Simulation summary

CH4 on the α-cristobalite SiO2(101) facet with 4.9 Si–H bonds per nm², 0.61 intact molecules per nm² by rev-vdW-DF2//r²SCAN+rVV10 (remark: not checked against measurements) => adsorption energy (negative if bound) -0.12 eV
Pt (space group Fm-3m), In migration by the vacancy mechanism, path: the lowest for long-range travel, on Pt's site, paired with a vacancy of Pt by PBEsol (remark: this method missed its lab check) => ΔV_m (> 0 if the migration barrier rises under compression) 2.5 Å^3, dE_m/dε for in-plane biaxial strain, (111) plane (ε > 0 in tension, min. over orientations) -66 meV/%, strain derivative of the migration barrier for biaxial strain in the (111) plane (tensile positive), maximum over orientations -4 meV/%, lowest (signed) strain coefficient of the migration energy among orientations, under uniaxial tension along [100] -108 meV/%, upper limit over orientations of the slope of hopping barrier versus tensile strain, uniaxial loading along [100] 56 meV/%
halite-type Zn0.67Mg0.33O with calcium replacing 4.17% of the host cations, zero pressure, one Zn30Mg16Ca2O48 SQS by r²SCAN+rVV10 (remark: this method missed its lab check) => energy relative to the wurtzite phase -0.2 meV per formula unit
(0001) surface of β-Si3N4 terminated by NH2 (6.0 nm⁻²) and NH (6.0 nm⁻²), etch step (*N)SiF3 + H(g) → *N• + SiHF3(g) (H• breaking the last Si-N back bond, from the Si side; once the site has reacted with 2 HF), 1.50 nm² surface cell by HSE06-D3(BJ)//r²SCAN+rVV10 (remark: this method missed its lab check on barriers; a lower path may exist; any barrier to the etchant's arrival is left out; semilocal DFT tends to lower or remove radicals' barriers; the saddle covers only a later part of the step) => activation barrier relative to the adsorbed reactants 0.92 eV, relative TS energy (separated reactants = 0) 0.91 eV, overall energy barrier (largest increase from any state to a subsequent one, including desorption) 0.92 eV
reactant complex (RC) for the ligand-exchange reaction TaH(CH3)2Cl2 + AlH3 → TaH2(CH3)Cl2 + AlH2(CH3) in the gas phase, spin-zero state by ωB97X-D3(BJ) => Al-C internuclear distance for the bond formed in going from reactants to products 3.18 Å, Mayer bond index of the Al-C bond that the reaction creates 0.03
diamond cubic Si, gold–germanium complex (Au_Si–Ge_Si), charge +1, spin 1, about Cs symmetry, nucleus: Si with 3 Si at 2.34 to 2.37 Å and 1 Au at 2.43 Å, 2.43 Å from the atom with the most spin, mean of 2 alike by r²SCAN on HSE06 geometries (remark: the ground state is unsure; the isotropic part lacks core polarization) => ²⁹Si a_iso -39.6 MHz, ²⁹Si anisotropic HFCC A_aniso (A∥ = A_iso + 2A_aniso) -13.8 MHz
zinc-blende GaP (space group F-43m, cubic), phosphorus-site tellurium, charge +1, atom: Ga with 3 P at 2.33 Å and 1 Te at 2.64 Å, 2.6 Å from the defect by r²SCAN => Ga Bader charge q (ground state) 0.76 e, defect-induced change in the Bader charge on gallium -0.04 e
aqueous oxidation of the Si-As bond of SiF3-AsH2 (a cluster model of arsenic-doped silicon) by H2O2, stepwise oxidation mechanism, 3 additional explicit waters, etchant concentration 1 mol/L by ωB97M-V/SMD//B3LYP-D4 (remark: this method missed its lab check) => in vacuo electronic energy contribution to the free energy of activation at 25 °C -13.1 kJ/mol, implicit solvation contribution to the free energy barrier at 25 °C 28.1 kJ/mol, ΔZPE term of the free-energy barrier ΔG‡ at 25 °C 2.8 kJ/mol, thermal enthalpy part of the Gibbs energy barrier at 25 °C -2.0 kJ/mol, entropy term (-TΔS) of the free energy barrier at 25 °C 57.1 kJ/mol